Relaxed structures from a DFT study of Ir on Al's site in GaAl7N8 (Cm)

They can include metastable forms and reference structures, such as a clean host or a free molecule. Learned potentials proposed many of the starting structures, and made any amorphous part.

A periodic cell (Al27Ga4IrN32, charge +1, net moment 1 μB), relaxed in HSE06:
64
Lattice="-5.0094 -6.2314 -5.3961 5.0094 -6.2314 5.3961 -5.0098 -6.2314 5.3975" pbc="T T T"
Al -5.013 -7.79 -2.7
N -4.371 -9.347 -1.855
Al -2.476 -9.354 -1.811
N -4.434 -6.238 -1.788
Al -2.548 -6.281 -1.741
N -6.95 -9.287 -0.097
N -1.961 -12.447 -0.003
N -1.904 -9.363 0.003
Ga -4.982 -9.31 -0.04
N -1.954 -6.25 0.027
Ga -0.008 -6.233 0.004
N -1.902 -3.098 0.03
Al 0.003 -3.11 0.009
N -4.499 -10.93 0.931
Al -2.532 -10.901 0.908
N 0.653 -10.872 0.937
N -4.395 -7.762 0.923
Al -2.498 -7.807 0.913
N 0.608 -7.824 0.919
Al -2.502 -4.671 0.897
N 0.608 -4.644 0.913
N 0.606 -1.576 0.919
Ir -7.336 -10.908 0.982
N -6.913 -14.006 2.7
Al -5.011 -14.009 2.697
N -1.899 -14.016 2.694
N -1.905 -10.9 2.694
Al 0.001 -10.903 2.731
Al -5.011 -7.795 2.701
N -1.898 -7.801 2.696
Al -0.002 -7.791 2.697
N -1.898 -4.67 2.687
Al 0.005 -4.672 2.691
Al -4.968 -10.905 2.768
N -6.888 -10.913 2.905
Al -2.542 -15.578 3.522
Al -2.516 -6.231 3.529
N -4.433 -15.578 3.583
N -4.374 -12.472 3.572
Al -2.481 -12.468 3.6
N -4.407 -9.335 3.609
Al -2.505 -9.341 3.598
N 0.609 -9.341 3.572
N -4.402 -6.229 3.551
N 0.606 -6.23 3.579
Al 2.507 -6.225 3.58
Al 2.489 -9.3 3.659
N -1.885 -6.294 5.308
Al -4.998 -15.568 5.384
N -1.903 -12.462 5.401
Al 0 -12.46 5.412
N -1.955 -9.348 5.397
Ga -0.01 -9.349 5.408
Al 0.04 -6.257 5.364
Ga -5.012 -6.235 5.383
Al -2.524 -13.989 6.31
Al -2.51 -10.908 6.3
N 0.614 -10.933 6.314
Al -2.525 -7.813 6.312
N 0.613 -7.756 6.316
Al 2.509 -7.777 6.307
N -1.904 -14.029 8.095
N -1.9 -10.909 8.087
Al -0.007 -10.906 8.086

A periodic cell (Al27Ga4IrN32, net moment 2 μB), relaxed in HSE06:
64
Lattice="-5.0094 -6.2314 -5.3961 5.0094 -6.2314 5.3961 -5.0098 -6.2314 5.3975" pbc="T T T"
Al -5.01 -7.789 -2.702
N -4.373 -9.347 -1.852
Al -2.48 -9.355 -1.807
Al -2.531 -6.267 -1.763
N -4.431 -6.236 -1.791
N -6.946 -9.177 -0.116
N -1.963 -12.448 -0.003
N -1.913 -9.358 0.001
Ga -5.01 -9.304 -0.034
N -1.958 -6.251 0.028
Ga -0.013 -6.231 0
N -1.901 -3.099 0.027
Al 0.001 -3.111 0.007
Ir -7.388 -10.874 0.931
N -4.493 -10.93 0.924
Al -2.536 -10.9 0.907
N 0.594 -10.859 0.922
N -4.393 -7.756 0.926
Al -2.502 -7.805 0.912
N 0.604 -7.813 0.922
Al -2.497 -4.672 0.902
N 0.605 -4.643 0.918
N 0.608 -1.582 0.919
N -6.908 -14.021 2.706
Al -5.008 -14.011 2.698
N -1.893 -14.007 2.68
N -1.907 -10.901 2.694
Al 0.003 -10.9 2.718
Al -5.007 -7.793 2.703
N -1.897 -7.812 2.686
Al -0.003 -7.792 2.7
N -1.898 -4.672 2.699
Al 0.002 -4.673 2.699
Al -4.992 -10.91 2.757
N -6.871 -10.925 2.925
Al -2.531 -15.564 3.538
N -4.43 -15.576 3.585
N -4.367 -12.474 3.572
Al -2.475 -12.467 3.604
N -4.404 -9.339 3.607
Al -2.504 -9.345 3.602
N 0.613 -9.342 3.571
Al 2.506 -9.327 3.63
N -4.393 -6.232 3.556
Al -2.498 -6.247 3.565
N 0.607 -6.231 3.583
Al 2.505 -6.228 3.587
N -1.859 -6.403 5.301
Al -5.005 -15.56 5.387
Al 0.001 -12.457 5.41
N -1.901 -12.441 5.407
N -1.955 -9.372 5.403
Ga -0.01 -9.349 5.408
Al 0.012 -6.27 5.374
Ga -5.009 -6.232 5.389
Al -2.52 -13.981 6.312
Al -2.51 -10.909 6.306
N 0.619 -10.933 6.319
Al -2.512 -7.816 6.307
N 0.625 -7.765 6.322
Al 2.513 -7.78 6.301
N -1.898 -14.019 8.102
N -1.897 -10.911 8.095
Al 0.001 -10.909 8.094

A periodic cell (Al27Ga4IrN32, charge -1, net moment 3 μB), relaxed in HSE06:
64
Lattice="-5.0094 -6.2314 -5.3961 5.0094 -6.2314 5.3961 -5.0098 -6.2314 5.3975" pbc="T T T"
Al -5.004 -7.786 -2.699
N -4.375 -9.347 -1.859
Al -2.491 -9.342 -1.814
N -4.422 -6.231 -1.788
Al -2.509 -6.232 -1.792
Al -2.482 -3.109 -1.782
N -6.891 -9.203 -0.091
Ga -4.993 -9.345 -0.008
N -1.937 -9.321 -0.02
Al -0.03 -9.326 -0.016
Al -5.006 -6.231 0.014
N -1.956 -6.242 0.022
Ga -0.01 -6.233 -0.006
N -1.899 -3.101 0.029
N -4.369 -10.931 0.921
Al -2.455 -10.898 0.907
N 0.303 -10.872 0.911
N -4.39 -7.751 0.93
Al -2.509 -7.793 0.907
N 0.614 -7.82 0.914
Al -2.496 -4.669 0.901
N 0.61 -4.645 0.914
N 0.614 -1.586 0.916
Ir -7.614 -10.933 0.954
N -6.901 -14.015 2.703
Al -5.002 -14.013 2.7
N -1.889 -14.007 2.686
Al -4.965 -10.904 2.716
N -1.93 -10.899 2.738
Al -0.027 -10.904 2.721
Al -5.002 -7.79 2.701
N -1.89 -7.81 2.681
Al 0.005 -7.795 2.695
N -1.895 -4.669 2.694
Al 0.003 -4.671 2.695
N -6.809 -10.905 2.92
N -4.416 -15.574 3.591
Al -2.506 -15.57 3.581
N -4.365 -12.478 3.571
Al -2.481 -12.47 3.614
N -4.397 -9.327 3.608
Al -2.507 -9.336 3.611
N 0.622 -9.347 3.57
N -4.382 -6.233 3.556
Al -2.478 -6.24 3.582
N 0.608 -6.229 3.571
Al 2.497 -6.232 3.579
N -1.813 -6.39 5.296
N -1.899 -12.446 5.416
N -1.953 -9.363 5.412
Al -5.006 -9.345 5.399
Ga -0.009 -9.343 5.405
Ga 4.975 -6.254 5.376
Al 0.038 -6.236 5.389
N 3.019 -6.25 5.374
Al -2.498 -14.017 6.303
Al -2.503 -10.908 6.307
N 0.618 -10.932 6.321
Al -2.496 -7.78 6.301
N 0.625 -7.768 6.326
Al 2.506 -7.788 6.306
N -1.892 -14.016 8.101
N -1.889 -10.907 8.098
Al 0.011 -10.905 8.102

A periodic cell (Al27Ga4IrN32, charge -2, net moment 2 μB), relaxed in HSE06:
64
Lattice="-5.0094 -6.2314 -5.3961 5.0094 -6.2314 5.3961 -5.0098 -6.2314 5.3975" pbc="T T T"
Al -5.011 -7.784 -2.713
N -4.38 -9.347 -1.87
Al -2.494 -9.342 -1.822
N -4.447 -6.246 -1.778
Al -2.537 -6.25 -1.801
N -6.936 -9.235 -0.136
Al -5.025 -12.434 -0.014
Ga -5.045 -9.361 -0.018
N -1.921 -9.321 -0.036
N -1.971 -6.262 0.026
N -1.912 -3.064 0.034
N 0.382 -10.864 0.835
N -4.337 -10.923 0.907
Al -2.429 -10.89 0.897
N -4.405 -7.766 0.913
Al -2.518 -7.807 0.898
N 0.606 -7.81 0.904
Al -2.501 -4.661 0.867
N 0.596 -4.637 0.893
N 0.608 -1.576 0.905
Ir -7.477 -10.901 1.328
N -6.897 -14.025 2.702
Al -5.003 -13.997 2.686
N -1.89 -13.999 2.666
Al -4.916 -10.896 2.716
N -1.883 -10.891 2.722
Al 0.079 -10.897 2.651
Al -5.002 -7.788 2.686
N -1.892 -7.8 2.665
Al -0.003 -7.781 2.683
N -1.902 -4.66 2.656
Al -0.007 -4.662 2.676
N -6.707 -10.901 3.159
N -4.386 -6.225 3.517
N -4.42 -15.564 3.553
Al -2.514 -15.568 3.551
N -4.332 -12.48 3.562
Al -2.446 -12.461 3.608
N -4.365 -9.308 3.598
Al -2.474 -9.328 3.605
N 0.603 -9.318 3.581
Al 2.504 -9.307 3.61
Al -2.487 -6.223 3.559
N 0.601 -6.213 3.561
Al 2.493 -6.216 3.573
N -1.857 -6.336 5.258
Al -5.011 -15.558 5.357
Ga -5.032 -12.462 5.369
Al -0.014 -12.467 5.407
N -1.91 -12.45 5.423
Al -5.015 -9.329 5.379
N -1.966 -9.337 5.419
Ga -0.027 -9.322 5.402
N 3.037 -6.233 5.359
Al -2.507 -14.066 6.294
Al -2.515 -10.898 6.293
N 0.61 -10.924 6.297
Al 2.497 -7.757 6.294
Al -2.506 -7.707 6.294
N 0.61 -7.735 6.31
N -1.889 -13.99 8.098
N -1.897 -10.899 8.082
Al 0.004 -10.897 8.078
Ga -0.003 -12.463 10.752

A periodic cell (Al27Ga4IrN32, charge -3, net moment 1 μB), relaxed in HSE06 with forces of up to 0.11 eV/Å left:
64
Lattice="-5.0094 -6.2314 -5.3961 5.0094 -6.2314 5.3961 -5.0098 -6.2314 5.3975" pbc="T T T"
Al -5.035 -7.812 -2.681
N -4.389 -9.37 -1.854
Al -2.567 -6.188 -1.937
Al -2.512 -9.327 -1.819
Al -2.482 -3.154 -1.848
N -4.486 -6.279 -1.725
N -6.888 -9.181 -0.101
N -1.965 -9.25 -0.052
Al -4.917 -12.444 0.005
Ga -5.025 -9.382 0.017
Al -0.052 -9.259 -0.046
N -1.996 -6.222 -0.03
Ga -0.051 -6.223 -0.031
N -1.922 -3.123 -0.008
Al -0.025 -3.147 -0.014
N -4.264 -10.928 0.915
Al -2.265 -10.881 0.912
N -0.016 -10.772 0.908
N -4.406 -7.762 0.948
Al -2.534 -7.761 0.894
N 0.597 -7.787 0.91
Al -2.522 -4.672 0.88
N 0.594 -4.66 0.908
N 0.559 -1.676 0.934
Ir -8.003 -11.166 1.031
N -6.895 -14.028 2.705
Al -5.007 -14.006 2.684
N -1.911 -14.018 2.678
Al -4.922 -10.911 2.679
Al 0.012 -10.931 2.738
Al -5.009 -7.804 2.707
N -1.896 -7.788 2.681
Al 0 -7.799 2.696
N -1.904 -4.666 2.674
Al -0.005 -4.681 2.692
N -1.928 -10.897 2.808
N -6.735 -10.902 2.852
N -4.382 -6.248 3.536
N -4.425 -15.564 3.576
Al -2.51 -15.582 3.615
N -4.353 -12.489 3.569
Al -2.472 -12.478 3.633
N -4.388 -9.33 3.612
Al -2.499 -9.321 3.633
N 0.615 -9.342 3.595
Al -2.468 -6.207 3.634
N 0.628 -6.233 3.559
Al 2.515 -6.242 3.584
N -1.721 -6.356 5.304
Al -0.033 -12.48 5.445
N -1.979 -9.313 5.444
Ga -0.036 -9.318 5.419
Ga -4.94 -6.259 5.415
N 3.061 -6.278 5.358
N -1.927 -12.433 5.451
Al -2.508 -14.047 6.294
Al -2.518 -10.881 6.312
N 0.592 -10.928 6.328
N 0.654 -7.766 6.329
Al 2.529 -7.796 6.287
Al -2.549 -7.645 6.332
N -1.898 -14.023 8.094
N -1.896 -10.902 8.106
Al 0.004 -10.907 8.115

A periodic cell (Al27Ga4IrN32, charge -4), relaxed in HSE06 with forces of up to 0.13 eV/Å left:
64
Lattice="-5.0094 -6.2314 -5.3961 5.0094 -6.2314 5.3961 -5.0098 -6.2314 5.3975" pbc="T T T"
Al -5.039 -7.809 -2.684
Al -2.597 -6.171 -1.993
N -4.397 -9.373 -1.856
Al -2.518 -3.181 -1.898
Al -7.521 -9.36 -1.78
Al -2.52 -9.325 -1.824
N -4.518 -6.293 -1.7
N -6.896 -9.197 -0.099
N -1.978 -9.238 -0.065
Ga -9.869 -12.445 0.029
Al -4.915 -12.447 -0.001
Ga -5.027 -9.394 0.021
Al -0.062 -9.252 -0.048
N -2.011 -6.222 -0.041
Ga -0.068 -6.219 -0.041
N -1.936 -3.124 -0.021
Al -0.038 -3.143 -0.027
N -4.244 -10.932 0.909
Al -2.2 -10.89 0.909
N -0.087 -10.757 0.885
Al -2.547 -7.758 0.881
N 0.587 -7.78 0.909
Al -2.529 -4.67 0.864
N 0.582 -4.659 0.902
N 0.55 -1.68 0.933
N -4.418 -7.77 0.952
Ir -7.992 -11.156 1.16
N -6.886 -14.037 2.708
Al -5.003 -14.002 2.691
N -1.912 -14.028 2.679
Al -4.871 -10.911 2.683
Al 0.084 -10.909 2.71
Al -5.014 -7.81 2.712
N -1.904 -7.79 2.658
Al -0.015 -7.79 2.699
N -1.909 -4.668 2.663
Al -0.012 -4.68 2.686
N -1.915 -10.899 2.82
N -6.657 -10.9 2.912
N -4.387 -6.247 3.519
N 0.635 -6.224 3.548
N -4.423 -15.567 3.577
N -4.331 -12.498 3.578
Al -2.449 -12.48 3.638
N -4.364 -9.32 3.614
Al -2.478 -9.319 3.637
N 0.581 -9.307 3.63
Al 2.521 -6.251 3.59
Al -2.477 -6.21 3.625
N -1.701 -6.408 5.248
Ga -0.056 -9.303 5.438
N 3.069 -6.293 5.352
Al -0.045 -12.484 5.459
N -1.937 -12.444 5.466
N -1.992 -9.317 5.46
Al -2.521 -14.069 6.302
Al -2.53 -10.885 6.314
N 0.583 -10.924 6.332
N 0.657 -7.759 6.343
Al 2.535 -7.798 6.28
Al -2.558 -7.613 6.34
N -1.9 -14.029 8.092
N -1.902 -10.905 8.108
Al -0.003 -10.906 8.116

A periodic cell (Al27Ga4IrN32, charge +4, net moment 2 μB), relaxed in HSE06 with forces of up to 0.13 eV/Å left:
64
Lattice="-5.0094 -6.2314 -5.3961 5.0094 -6.2314 5.3961 -5.0098 -6.2314 5.3975" pbc="T T T"
Al -5.026 -7.791 -2.689
Al -2.481 -9.369 -1.808
N -4.391 -9.344 -1.842
N -4.422 -6.236 -1.796
Al -2.559 -6.34 -1.735
N -1.96 -12.455 0.006
N -6.931 -12.447 0.015
N -6.982 -9.367 0.019
N -1.903 -9.353 0.009
Ga -4.855 -9.317 -0.018
N -1.95 -6.229 0.004
Ga -0.005 -6.21 0
N -1.901 -3.116 0.01
Al 0.002 -3.137 0.005
Ir -7.43 -10.906 0.911
N -4.432 -10.929 0.918
Al -2.494 -10.9 0.913
N 0.73 -10.874 0.921
N -4.396 -7.754 0.925
Al -2.489 -7.787 0.917
N 0.608 -7.821 0.924
Al -2.513 -4.67 0.894
N 0.615 -4.646 0.922
N 0.601 -1.585 0.927
N -6.909 -14.022 2.705
Al -5.008 -14.008 2.695
N -1.906 -14.024 2.712
N -6.923 -10.904 2.682
Al -4.87 -10.902 2.726
N -1.901 -10.901 2.697
Al -5.009 -7.796 2.697
N -1.901 -7.793 2.709
Al -0.009 -7.79 2.706
N -1.898 -4.669 2.7
Al 0.007 -4.674 2.692
Al -0.034 -10.906 2.811
Al -2.557 -15.58 3.475
Al -2.53 -6.231 3.479
N -4.423 -15.578 3.593
N -4.395 -12.464 3.565
Al -2.492 -12.47 3.603
N -4.425 -9.342 3.601
Al -2.512 -9.336 3.599
N 0.621 -9.346 3.561
N -4.394 -6.226 3.561
N 0.587 -6.234 3.593
Al 2.497 -6.206 3.584
Al 2.477 -9.237 3.667
Al -5.042 -15.489 5.343
Ga -5.065 -6.34 5.332
N -1.901 -12.465 5.392
Al 0.001 -12.453 5.416
Ga -0.007 -9.356 5.414
N -1.951 -9.343 5.386
Al 0.14 -6.251 5.383
Al -2.507 -10.906 6.299
N 0.61 -10.933 6.321
N 0.61 -7.763 6.317
Al 2.509 -7.796 6.315
Al -2.544 -13.906 6.362
Al -2.546 -7.893 6.36
N -1.899 -14.008 8.104
N -1.906 -10.907 8.09
Al -0.019 -10.904 8.084

A periodic cell (Al27Ga4IrN32, charge -2), relaxed in HSE06:
64
Lattice="-5.0094 -6.2314 -5.3961 5.0094 -6.2314 5.3961 -5.0098 -6.2314 5.3975" pbc="T T T"
Al -5.003 -7.797 -2.72
N -4.39 -9.358 -1.861
Al -2.497 -9.363 -1.825
Al -2.52 -6.295 -1.791
N -4.432 -6.248 -1.799
N -7.001 -9.285 -0.142
Ga -5.069 -9.389 -0.022
N -1.926 -9.343 -0.036
Al -5.024 -6.255 0.004
N -1.978 -6.281 0.023
Ga -0.024 -6.239 -0.024
N -1.915 -3.092 0.001
N 0.464 -10.831 0.829
N -4.364 -10.947 0.907
Al -2.457 -10.904 0.898
N -4.418 -7.796 0.903
Al -2.528 -7.828 0.896
N 0.583 -7.807 0.914
Al -2.502 -4.676 0.86
N 0.594 -4.65 0.896
N 0.615 -1.591 0.9
Ir -7.545 -10.632 1.387
N -6.9 -14.048 2.692
Al -4.999 -14.013 2.681
N -1.878 -14.03 2.667
Al -4.892 -10.938 2.723
N -1.88 -10.915 2.71
Al 0.075 -10.875 2.659
Al -4.997 -7.802 2.693
N -1.907 -7.826 2.654
Al -0.018 -7.786 2.7
N -1.902 -4.688 2.654
Al -0.008 -4.68 2.679
N -6.692 -10.983 3.111
N -4.432 -15.581 3.546
Al -2.534 -15.596 3.522
Al 2.491 -9.347 3.524
N -4.37 -6.24 3.523
N -4.315 -12.51 3.572
Al -2.434 -12.494 3.611
Al -2.468 -9.352 3.607
N -4.364 -9.341 3.595
N 0.57 -9.313 3.61
Al -2.47 -6.253 3.583
N 0.613 -6.22 3.567
Al 2.505 -6.222 3.593
Al -5.021 -15.544 5.35
N -1.817 -6.445 5.253
N -1.908 -12.497 5.426
N -1.97 -9.397 5.423
Al -5.021 -9.346 5.372
Ga -0.029 -9.336 5.42
Ga -4.973 -6.224 5.364
Al -0.019 -6.247 5.38
N 3.07 -6.229 5.381
Al -2.531 -14.113 6.34
Al -2.516 -10.945 6.297
N 0.61 -10.95 6.3
Al -2.492 -7.772 6.274
N 0.638 -7.758 6.322
Al 2.52 -7.783 6.281
N -1.868 -13.967 8.123
N -1.898 -10.913 8.086
Al 0.002 -10.922 8.078

A periodic cell (Al27Ga4IrN32, charge +4, net moment 2 μB), relaxed in DD-RSH-CAM with forces of up to 0.18 eV/Å left:
64
Lattice="-5.0094 -6.2314 -5.3961 5.0094 -6.2314 5.3961 -5.0098 -6.2314 5.3975" pbc="T T T"
Al -5.026 -7.794 -2.689
Al -2.48 -9.37 -1.809
N -4.389 -9.345 -1.844
N -4.423 -6.239 -1.794
Al -2.561 -6.345 -1.735
N -1.96 -12.455 0.006
N -6.934 -12.438 0.019
N -6.986 -9.377 0.023
N -1.901 -9.352 0.009
Ga -4.844 -9.321 -0.016
N -1.952 -6.229 0.001
Ga -0.004 -6.209 -0.001
N -1.903 -3.116 0.008
Al 0.001 -3.139 0.005
Ir -7.446 -10.905 0.911
N -4.421 -10.931 0.919
Al -2.486 -10.901 0.915
N 0.727 -10.871 0.924
N -4.395 -7.754 0.926
Al -2.49 -7.786 0.917
N 0.609 -7.82 0.925
Al -2.516 -4.671 0.89
N 0.614 -4.644 0.924
N 0.601 -1.59 0.929
N -6.909 -14.023 2.706
Al -5.008 -14.005 2.693
N -1.906 -14.026 2.712
N -6.925 -10.904 2.672
Al -4.863 -10.902 2.722
N -1.898 -10.901 2.701
Al -5.009 -7.797 2.695
N -1.901 -7.792 2.709
Al -0.009 -7.789 2.707
N -1.899 -4.669 2.696
Al 0.006 -4.673 2.692
Al -0.034 -10.906 2.821
Al -2.559 -15.582 3.47
Al -2.531 -6.228 3.474
N -4.423 -15.577 3.591
N -4.393 -12.463 3.562
Al -2.491 -12.472 3.604
N -4.425 -9.343 3.6
Al -2.512 -9.335 3.6
N 0.622 -9.345 3.561
N -4.393 -6.228 3.556
N 0.587 -6.233 3.594
Al 2.497 -6.204 3.585
Al 2.476 -9.232 3.667
Al -5.042 -15.481 5.339
Ga -5.063 -6.348 5.327
N -1.903 -12.466 5.394
Al 0 -12.455 5.42
Ga -0.007 -9.353 5.416
N -1.953 -9.342 5.388
Al 0.146 -6.247 5.385
Al -2.509 -10.905 6.3
N 0.609 -10.935 6.321
N 0.611 -7.759 6.318
Al 2.508 -7.795 6.315
Al -2.546 -13.904 6.366
Al -2.549 -7.895 6.364
N -1.899 -14.006 8.105
N -1.905 -10.908 8.09
Al -0.019 -10.905 8.083

A periodic cell (Al27Ga4IrN32, charge +3, net moment 1 μB), relaxed in DD-RSH-CAM with forces of up to 0.14 eV/Å left:
64
Lattice="-5.0094 -6.2314 -5.3961 5.0094 -6.2314 5.3961 -5.0098 -6.2314 5.3975" pbc="T T T"
Al -5.017 -7.791 -2.696
Al -2.474 -9.364 -1.809
N -4.383 -9.346 -1.849
Al -2.553 -6.307 -1.76
N -4.424 -6.237 -1.798
N -1.951 -12.455 0.003
N -1.896 -9.355 0.006
N -6.988 -9.326 0.009
Ga -4.869 -9.317 -0.023
N -1.949 -6.229 -0.006
N -1.898 -3.121 0
Ir -7.402 -10.899 0.866
N -4.433 -10.931 0.912
Al -2.491 -10.903 0.911
N 0.7 -10.879 0.927
N -4.391 -7.753 0.921
Al -2.484 -7.787 0.908
N 0.607 -7.82 0.921
Al -2.507 -4.673 0.889
N 0.618 -4.644 0.918
N 0.6 -1.59 0.922
N -6.908 -14.021 2.704
Al -5.004 -14.005 2.692
N -1.899 -14.024 2.703
N -6.889 -10.918 2.692
Al -4.909 -10.903 2.72
N -1.887 -10.901 2.693
Al -5.003 -7.797 2.697
N -1.893 -7.796 2.703
Al 0 -7.792 2.703
N -1.894 -4.671 2.698
Al 0.013 -4.675 2.688
Al -0.004 -10.9 2.77
Al -2.546 -15.577 3.481
Al -2.518 -6.237 3.491
N -4.417 -15.577 3.588
N -4.381 -12.463 3.557
Al -2.483 -12.465 3.596
N -4.412 -9.345 3.596
Al -2.506 -9.343 3.594
N 0.626 -9.343 3.562
Al 2.489 -9.273 3.642
N -4.384 -6.231 3.551
N 0.598 -6.233 3.588
Al 2.505 -6.213 3.587
Ga -5.034 -6.296 5.346
Al -5.022 -15.519 5.355
N -1.9 -12.464 5.394
Al 0.005 -12.454 5.409
Ga -5.009 -12.447 5.39
Al -5.003 -9.362 5.397
Ga -0.001 -9.353 5.406
N -1.949 -9.345 5.388
N -1.901 -6.256 5.413
Al 0.122 -6.254 5.379
Al -2.504 -10.905 6.299
N 0.616 -10.936 6.318
N 0.62 -7.761 6.315
Al 2.518 -7.795 6.303
Al -2.543 -13.917 6.359
Al -2.546 -7.88 6.352
N -1.895 -14.012 8.104
N -1.897 -10.909 8.091
Al -0.008 -10.908 8.082

A periodic cell (Al27Ga4IrN32, charge +2), relaxed in DD-RSH-CAM with forces of up to 0.11 eV/Å left:
64
Lattice="-5.0094 -6.2314 -5.3961 5.0094 -6.2314 5.3961 -5.0098 -6.2314 5.3975" pbc="T T T"
Al -5.01 -7.794 -2.698
Al -2.474 -9.359 -1.808
N -4.373 -9.346 -1.85
Al -2.545 -6.294 -1.761
N -4.423 -6.235 -1.8
N -1.956 -12.456 0
N -1.897 -9.355 0.005
N -6.946 -9.307 -0.024
Ga -4.933 -9.309 -0.027
Al -5.001 -6.225 0.011
N -1.948 -6.23 -0.001
N -1.897 -3.117 0.004
Ir -7.374 -10.913 0.903
N -4.456 -10.932 0.915
Al -2.507 -10.902 0.904
N 0.663 -10.873 0.915
N -4.383 -7.751 0.922
Al -2.488 -7.791 0.907
N 0.609 -7.817 0.918
Al -2.503 -4.671 0.897
N 0.616 -4.642 0.917
N 0.604 -1.588 0.919
N -6.907 -14.015 2.699
Al -5.004 -14.01 2.694
N -1.895 -14.024 2.703
N -6.89 -10.909 2.748
Al -4.927 -10.904 2.729
N -1.893 -10.901 2.689
Al 0.001 -10.903 2.736
Al -5.004 -7.792 2.696
N -1.892 -7.795 2.7
Al 0.003 -7.79 2.697
N -1.897 -4.67 2.701
Al 0.012 -4.672 2.692
Al -2.545 -15.574 3.518
Al -2.518 -6.238 3.516
N -4.423 -15.577 3.587
N -4.376 -12.466 3.559
Al -2.479 -12.465 3.594
N -4.409 -9.342 3.598
Al -2.503 -9.344 3.592
N 0.622 -9.344 3.558
Al 2.492 -9.284 3.638
N -4.391 -6.231 3.552
N 0.602 -6.233 3.586
Al 2.507 -6.219 3.585
Al -5.007 -15.543 5.374
Ga -5.008 -12.453 5.393
N -1.898 -12.463 5.393
Al -5.001 -9.355 5.399
Ga 0.001 -9.354 5.402
N -1.949 -9.349 5.388
Ga -5.022 -6.265 5.37
N -1.884 -6.277 5.373
Al 0.089 -6.26 5.377
Al -2.533 -13.951 6.332
Al -2.504 -10.908 6.299
N 0.618 -10.935 6.316
Al -2.536 -7.858 6.332
N 0.624 -7.765 6.316
Al 2.517 -7.792 6.304
N -1.897 -14.017 8.096
N -1.897 -10.909 8.09
Al -0.005 -10.907 8.085

A periodic cell (Al27Ga4IrN32, charge +1, net moment 1 μB), relaxed in DD-RSH-CAM:
64
Lattice="-5.0094 -6.2314 -5.3961 5.0094 -6.2314 5.3961 -5.0098 -6.2314 5.3975" pbc="T T T"
Al -5.011 -7.791 -2.7
N -4.371 -9.347 -1.856
Al -2.477 -9.355 -1.811
N -4.433 -6.238 -1.788
Al -2.545 -6.279 -1.741
N -6.951 -9.286 -0.097
N -1.963 -12.449 -0.003
N -1.906 -9.361 0.004
Ga -4.979 -9.312 -0.038
Al -5.008 -6.229 0.016
N -1.955 -6.25 0.028
Ga -0.006 -6.233 0.004
N -1.902 -3.099 0.03
Al 0.004 -3.111 0.01
N -4.495 -10.931 0.932
Al -2.53 -10.902 0.908
N 0.644 -10.87 0.935
N -4.396 -7.76 0.924
Al -2.5 -7.805 0.915
N 0.61 -7.826 0.92
Al -2.503 -4.672 0.899
N 0.609 -4.642 0.915
N 0.608 -1.578 0.92
Ir -7.356 -10.905 0.969
N -6.912 -14.006 2.701
Al -5.01 -14.007 2.697
N -1.898 -14.015 2.693
N -1.903 -10.9 2.694
Al 0.001 -10.902 2.732
Al -5.01 -7.795 2.7
N -1.897 -7.801 2.697
Al 0 -7.792 2.697
N -1.898 -4.669 2.688
Al 0.005 -4.671 2.691
Al -4.971 -10.906 2.765
N -6.888 -10.916 2.899
Al -2.54 -15.576 3.522
N -4.399 -6.23 3.549
Al -2.514 -6.231 3.531
N -4.432 -15.577 3.583
N -4.373 -12.471 3.57
Al -2.481 -12.467 3.599
N -4.408 -9.337 3.609
Al -2.507 -9.342 3.599
N 0.613 -9.341 3.569
N 0.604 -6.231 3.581
Al 2.505 -6.225 3.581
Al 2.493 -9.304 3.658
N -1.886 -6.291 5.313
Al -5.001 -15.565 5.383
N -1.903 -12.46 5.401
N -1.955 -9.348 5.397
Ga -0.007 -9.349 5.408
Al 0.042 -6.256 5.367
Ga -5.012 -6.239 5.381
Al -2.523 -13.987 6.31
Al -2.51 -10.906 6.3
N 0.615 -10.935 6.316
Al -2.524 -7.817 6.313
N 0.614 -7.755 6.317
Al 2.508 -7.778 6.307
N -1.904 -14.029 8.095
N -1.9 -10.91 8.088
Al -0.007 -10.907 8.087

A periodic cell (Al27Ga4IrN32, net moment 2 μB), relaxed in DD-RSH-CAM:
64
Lattice="-5.0094 -6.2314 -5.3961 5.0094 -6.2314 5.3961 -5.0098 -6.2314 5.3975" pbc="T T T"
Al -5.008 -7.789 -2.702
N -4.373 -9.346 -1.854
Al -2.481 -9.354 -1.809
Al -2.528 -6.265 -1.761
N -4.429 -6.235 -1.791
N -6.948 -9.176 -0.116
N -1.964 -12.45 -0.004
N -1.916 -9.356 0
Ga -5.009 -9.305 -0.033
N -1.958 -6.251 0.029
Ga -0.011 -6.23 0.001
N -1.901 -3.1 0.029
Al 0.002 -3.111 0.008
Ir -7.409 -10.87 0.928
N -4.491 -10.932 0.924
Al -2.535 -10.901 0.906
N 0.583 -10.855 0.924
N -4.393 -7.754 0.926
Al -2.503 -7.804 0.912
N 0.606 -7.815 0.922
Al -2.498 -4.673 0.904
N 0.606 -4.641 0.92
N 0.611 -1.583 0.92
N -6.907 -14.021 2.706
Al -5.007 -14.01 2.698
N -1.892 -14.006 2.68
N -1.907 -10.901 2.694
Al 0.001 -10.899 2.721
Al -5.006 -7.793 2.702
N -1.896 -7.814 2.684
Al -0.001 -7.794 2.699
N -1.898 -4.671 2.701
Al 0.003 -4.673 2.699
Al -4.994 -10.912 2.756
N -6.872 -10.926 2.923
Al -2.529 -15.561 3.539
N -4.429 -15.576 3.585
N -4.367 -12.474 3.57
Al -2.476 -12.466 3.602
N -4.405 -9.34 3.607
Al -2.505 -9.346 3.602
N 0.616 -9.342 3.57
Al 2.509 -9.33 3.631
Al -2.493 -6.25 3.566
N -4.39 -6.233 3.554
N 0.607 -6.232 3.583
Al 2.504 -6.228 3.587
N -1.856 -6.405 5.301
Al -5.009 -15.556 5.386
Al 0.001 -12.456 5.411
N -1.901 -12.44 5.406
N -1.956 -9.373 5.402
Ga -0.008 -9.349 5.408
Al 0.012 -6.271 5.375
Ga -5.008 -6.234 5.388
Al -2.519 -13.98 6.309
Al -2.509 -10.908 6.306
N 0.62 -10.935 6.321
Al -2.509 -7.818 6.305
N 0.626 -7.764 6.323
Al 2.513 -7.779 6.302
N -1.898 -14.02 8.102
N -1.896 -10.912 8.095
Al 0.002 -10.909 8.094
